First-principles data

Compound, Case, Method, Remark, Highest occupied state relative to that of the polar Pca2_1 film (anion alignment) [eV], "Lowest unoccupied level relative to that of the polar Pca21 film, aligned at the anions [eV]"
"P21/c HfO2 with 6.25% of the cations replaced by Gd, charge-balanced by O vacancies at 1.56% site concentration", "in-plane cell vectors of the polar phase's (001) plane scaled by -3% biaxial strain, own orientation of lowest energy, one special quasi-random Hf30Gd2O63 cell", HSE06 on r²SCAN+rVV10 geometries, not checked against measurements; 4f levels left out, -0.10, 0.37
antipolar Pbca phase of ZrO2 with 12.5% Ti substitution on the cation sublattice, "in-plane cell vectors of the polar phase's (001) plane scaled by -2% biaxial strain, own orientation of lowest energy, one special quasi-random Zr28Ti4O64 cell", HSE06 on r²SCAN+rVV10 geometries, not checked against measurements, -0.11, -0.19
t-HfO2:Er (P42/nmc) with 6.25% Er on the cation sublattice and 1.56% charge-compensating V_O on the O sublattice, "in-plane cell vectors of the polar phase's (111) plane scaled by -2% biaxial strain, own orientation of lowest energy, one special quasi-random Hf30Er2O63 cell", HSE06 on r²SCAN+rVV10 geometries, "not checked against measurements; the tetragonal cell is distorted, and is tetragonal only on average; 4f levels left out", -0.08, 1.03
tetragonal (P42/nmc) ZrO2 with uncompensated O vacancies on 3.12% of the O sites, "epitaxially constrained to the polar phase's 0% biaxially strained (111) plane, in its own most stable orientation, Zr32O62 cell", HSE06 on r²SCAN+rVV10 geometries, not checked against measurements, 0.49, 0.17
"titanium-doped tetragonal-phase HfO2 (P42/nmc), doping level 12.5% of cation sites", "in-plane cell vectors of the polar phase's (001) plane scaled by 0% biaxial strain, own orientation of lowest energy, one special quasi-random Hf28Ti4O64 cell", HSE06 on r²SCAN+rVV10 geometries, "not checked against measurements; the tetragonal cell is distorted, and is tetragonal only on average", -0.13, 0.23
non-polar orthorhombic (Pbcn) Hf0.5Zr0.5O2 with Sn on 6.25% of the cation sites, "clamped to the polar phase's (001) plane at 0% biaxial strain, in its own lowest orientation, one quasi-random Hf15Zr15Sn2O64 cell", HSE06 on r²SCAN+rVV10 geometries, not checked against measurements, -0.33, 0.01
polar orthorhombic (Pca21) ZrO2 with La on 6.25% of the cation sites and compensating vacancies on 1.56% of the O sites, "clamped to the polar phase's (111) plane at 0% biaxial strain, in its own lowest orientation, one quasi-random Zr30La2O63 cell", HSE06 on r²SCAN+rVV10 geometries, not checked against measurements, 0.00, 0.00
antipolar orthorhombic (Pbca) ZrO2 with uncompensated vacancies on 1.56% of the O sites, "clamped to the polar phase's (001) plane at 0% biaxial strain, in its own lowest orientation, Zr32O63 cell", HSE06 on r²SCAN+rVV10 geometries, not checked against measurements, -0.03, -0.05
antipolar Pbca-HfO2 with 12.5% of the host cations replaced by scandium and 3.12% of the oxygen sites left vacant to compensate, "in-plane cell vectors of the polar phase's (001) plane scaled by 0% biaxial strain, own orientation of lowest energy, one special quasi-random Hf28Sc4O62 cell", HSE06 on r²SCAN+rVV10 geometries, not checked against measurements, -0.09, -0.13
"P21/c ZrO2 with 6.25% of the cations replaced by Ga, charge-balanced by O vacancies at 1.56% site concentration", "in-plane cell vectors of the polar phase's (001) plane scaled by 0% biaxial strain, own orientation of lowest energy, one special quasi-random Zr30Ga2O63 cell", HSE06 on r²SCAN+rVV10 geometries, not checked against measurements, -0.07, 0.00
noncentrosymmetric orthorhombic Pca2₁ polymorph of ZrO2, "film constrained in plane to the (011) net of the polar phase, biaxially strained by +1%, in its own energetically favored orientation", HSE06 on r²SCAN+rVV10 geometries, not checked against measurements, 0.00, 0.00
monoclinic (P21/c) HfO2 with Sc on 6.25% of the cation sites and compensating vacancies on 1.56% of the O sites, "clamped to the polar phase's (111) plane at +2% biaxial strain, in its own lowest orientation, one quasi-random Hf30Sc2O63 cell", HSE06 on r²SCAN+rVV10 geometries, not checked against measurements, -0.20, -0.08
"Pca2₁ ZrO2 with 6.25% In on cation sites, compensated by vacancies on 1.56% of O sites", "in-plane cell vectors of the polar phase's (111) plane scaled by 0% biaxial strain, own orientation of lowest energy, one special quasi-random Zr30In2O63 cell", HSE06 on r²SCAN+rVV10 geometries, not checked against measurements, 0.00, 0.00
"Pca2₁ Hf0.5Zr0.5O2 with 6.25% Ca on cation sites, compensated by vacancies on 3.12% of O sites", "in-plane cell vectors of the polar phase's (111) plane scaled by 0% biaxial strain, own orientation of lowest energy, one special quasi-random Hf15Zr15Ca2O62 cell", HSE06 on r²SCAN+rVV10 geometries, not checked against measurements, 0.00, 0.00
t-Hf0.5Zr0.5O2:Be (P42/nmc) with 3.12% Be on the cation sublattice and 1.56% charge-compensating V_O on the O sublattice, "in-plane cell vectors of the polar phase's (001) plane scaled by -2% biaxial strain, own orientation of lowest energy, one special quasi-random Zr16Hf15BeO63 cell", HSE06 on r²SCAN+rVV10 geometries, not checked against measurements, -0.04, 0.23
"(La, Ta)-codoped t-HfO2 (P42/nmc) with dopants on 6.25% and 6.25% of cation sites, respectively", "in-plane cell vectors of the polar phase's (001) plane scaled by -2% biaxial strain, own orientation of lowest energy, one special quasi-random Hf28La2Ta2O64 cell", HSE06 on r²SCAN+rVV10 geometries, "not checked against measurements; the tetragonal cell is distorted, and is tetragonal only on average", -0.20, 0.05